{"formula": "BaCo2Si2O8", "sg": "P1", "xc": "PBE+U", "volume [Å³ per atom]": 16}
{"formula": "SrFeCO2", "sg": "P4/mmm", "case": "uniaxially strained by +1.5% along [001]", "xc": "r2SCAN+rVV10", "net moment [μB per atom]": 0.4}